FeAl2O4 (Fd-3m), (100) slab / r²SCAN (remark: on (100), next to Fe) / energy of H2's fragments side by side in r2SCAN -0.39 eV
NaMn2N3 (Cmc2_1), (001) slab / r²SCAN (remark: on the NaMn2N side of (001), next to Mn) / energy of H2's fragments side by side in r2SCAN 0.37 eV
Zr4Al2S (C2/m), (31-1) slab / r²SCAN (remark: on (31−1), next to Zr) / energy of H2's fragments side by side in r2SCAN -2.18 eV
PuNiC2 (Amm2), (111) slab / r²SCAN (remark: on the PuNi side of (111), next to Ni and Pu) / energy of H2's fragments side by side in r2SCAN -0.96 eV
hexagonal BaTcO3, (10-11) slab / r²SCAN (remark: on (10−11), next to Tc) / energy of H2's fragments side by side in r2SCAN -0.44 eV
L12 Ag3In, (111) slab / r²SCAN (remark: on (111), nearest to Ag and In) / energy of H2's fragments side by side in r2SCAN 0.85 eV
Zr2AlN (P63/mmc), (10-10) surface / r²SCAN (remark: on (10−10), next to Al and Zr) / energy of H2's fragments side by side in r2SCAN -1.93 eV
Ta2Nb5W5 (C2/m), (001) slab / r²SCAN (remark: on the TaNbW side of (001), next to Nb, Ta and W) / energy of H2's fragments side by side in r2SCAN -2.11 eV
Cu4InP10 (R3m), (10-11) slab / r²SCAN (remark: on the CuP3 side of (10−11), next to P) / energy of H2's fragments side by side in r2SCAN -1.44 eV
YNiSi (Pnma), (101) slab / r²SCAN (remark: on (101), next to Ni and Y) / energy of H2's fragments side by side in r2SCAN -1.13 eV
Y2Rh3Ge (R-3m), (01-12) surface / r²SCAN (remark: on (01−12), next to Rh and Y) / energy of H2's fragments side by side in r2SCAN -0.51 eV
Sc3CdC2 (P63/mmc), (0001) surface / r²SCAN (remark: on the Sc side of (0001), next to Sc) / energy of H2's fragments side by side in r2SCAN -1.37 eV
Zr5N2 (C2/c), (112) slab / r²SCAN (remark: on (112), next to Zr) / energy of H2's fragments side by side in r2SCAN -2.04 eV
Zr3AlN (Cmcm), (130) slab / r²SCAN (remark: on (130), next to Al and Zr) / energy of H2's fragments side by side in r2SCAN -1.80 eV
ScTi2N (Cmmm), (100) slab / r²SCAN (remark: on (100), next to Sc and Ti) / energy of H2's fragments side by side in r2SCAN -2.31 eV
Sc4ZrO (C2/m), (31-2) slab / r²SCAN (remark: on (31−2), next to Sc and Zr) / energy of H2's fragments side by side in r2SCAN -1.99 eV